formula	case	functional	remark	result
amorphous Ga-Zn mixed oxide with a molar Ga-to-Zn ratio of 1:2	mean spectrum of 8 random O atoms, non-defective cell, melt-quench realization 3, spectrum broadened by 1 eV, photon energies calibrated using the experimental ZnO peak	r2SCAN with half a core hole	not checked against measurements; a learned potential made the glass	peak cross-section of the O K-edge absorption (the only peak) 1.22 Mb
amorphous Ga-Zn mixed oxide with a molar Ga-to-Zn ratio of 2:1	O atom (of a hydroxyl; neighbours Ga at 1.92 Å (which has 4 O), Ga at 1.94 Å (5 O); H at 0.990 Å; 0.99 Å from the defect) at interstitial H (charge +1; as a hydroxyl; nearest metals Ga at 2.4 Å, Ga at 2.4 Å, Ga at 2.6 Å, Ga at 2.9 Å and Ga at 2.9 Å), spectral broadening 1 eV, measured ZnO peak used as the energy calibration standard	r2SCAN with a full core hole	not checked against measurements; a learned potential made the glass; includes a lasting rearrangement of the glass	peak cross-section of the O K-edge absorption (1st of 2 peaks) 1.01 Mb; peak cross-section of the O K-edge absorption (2nd of 2 peaks) 1.54 Mb
amorphous In-Zn mixed oxide with a molar In-to-Zn ratio of 5:1	O atom (neighbours Zn at 1.89 Å (which has 4 O), In at 2.07 Å (5 O), In at 2.14 Å (5 O), In at 2.34 Å (4 O); 2.79 Å from the defect) at an O vacancy (charge 0; the missing O was bonded to 3 In; nearest metals In at 1.5 Å, In at 1.9 Å, In at 2.7 Å, In at 2.8 Å and Zn at 2.9 Å), spectral broadening 1 eV, measured ZnO peak used as the energy calibration standard	r2SCAN with half a core hole	not checked against measurements; a learned potential made the glass	peak cross-section of the O K-edge absorption (1st of 3 peaks) 1.09 Mb; peak cross-section of the O K-edge absorption (2nd of 3 peaks) 0.83 Mb; peak cross-section of the O K-edge absorption (3rd of 3 peaks) 0.55 Mb
amorphous Ga-Zn mixed oxide with a molar Ga-to-Zn ratio of 1:1	O atom (of a hydroxyl; neighbours Zn at 1.95 Å (which has 4 O), Zn at 1.95 Å (4 O), Zn at 2.35 Å (4 O); H at 0.970 Å; 0.97 Å from the defect) at interstitial H (charge +1; as a hydroxyl; nearest metals Zn at 2.3 Å, Zn at 2.4 Å, Zn at 2.5 Å, Zn at 2.8 Å and Zn at 3.2 Å), spectral broadening 1 eV, measured ZnO peak used as the energy calibration standard	r2SCAN with half a core hole	not checked against measurements; a learned potential made the glass	peak cross-section of the O K-edge absorption (1st of 3 peaks) 1.42 Mb; peak cross-section of the O K-edge absorption (2nd of 3 peaks) 0.44 Mb; peak cross-section of the O K-edge absorption (3rd of 3 peaks) 0.57 Mb